First-principles data

beta-HgS by r2SCAN+rVV10 → modulus of rigidity (G) 13 GPa, Young's modulus of elasticity 37 GPa